Calculated properties

rhombohedral ZnGaSnSb3 (space group #160) / r2SCAN+rVV10 / net magnetic moment 0.00 μB/atom